Simulation summary

Compound  Symmetry  Case  Method  Remark  Result
HgZnO2  P3m1  -  HSE06  -  calculated electronic band gap 0.41 eV
Nb2FeCo3  P6_3/mmc  -  PBEsol  -  average DOS within approximately ±0.4 eV of the Fermi level 1.355 states/eV per atom; spin polarization around the Fermi energy -1.37 %; largest local magnetic moment (spin contribution) 1.290 μ_B
calcium iodide (CaI2)  -  2D form  vdW-DF-cx  -  E_vac − E_CBM 2.63 eV
Pt3Zn3TlSn  Amm2  -  PBE  -  average DOS within approximately ±0.2 eV of the Fermi level 0.282 states/eV per atom
tin disulfide (SnS2)  -  2D form, biaxial in-plane strain ε = +0.75%  PW91  -  calculated electronic band gap 1.48 eV
WMoP2I2  Pmc21  at 4 GPa  r²SCAN+D3(BJ)  -  volume 20.7 Å³ per atom
germanium monoxide (GeO)  -  2D form, at the lattice parameters of NiO  PBE  -  calculated E_g^dir 1.815 eV
Sn3GeSe8  P-3m1  -  HSE06+D3(BJ)  -  calculated electronic band gap 0.71 eV
Ge2HfSnO6  P4/mmm  -  SevenNet-l3i5 (machine-learned potential)  without LO-TO splitting  ω_max(Γ) 803 1/cm
InAlSb2  I-42d  -  HSE06  -  calculated electronic band gap 1.24 eV
CuSnO2  P4mm  -  LDA  -  average DOS within approximately ±0.2 eV of the Fermi level 0.379 states/eV per atom; Fermi velocity averaged over the Fermi surface 3.732 10⁵ m/s
ZrHf3Si4  Pm  -  PBE  -  ΔE_f -0.85 eV atom⁻¹